1. orthorhombic MgZnC2N4 (I212121): PET-OMat-S (machine-learned potential) shear modulus (Hill average) 18.73 GPa, Young's modulus (Hill average) 51.18 GPa, highest zone-centre vibration of the computed cell 2109 cm⁻¹, energy of mixing from ZnCN2 and MgCN2 in the I-42d structure 0.715 meV/atom, Poisson's ratio (Hill average) 0.366, longitudinal speed of sound in a polycrystal 5.931 km/s